Simulation summary

At the vdW-DF3-opt2 level, the (100) surface plane of Cu2Nb in I4/mmm, tetragonal (4.1 Å thick) shows a work function φ of 4.57 eV.
According to HSEsol, the (010) surface plane of FeNi5 in Cmmm, orthorhombic (20.8 Å thick) (remark: doubtful) has a work function φ of 4.31 eV.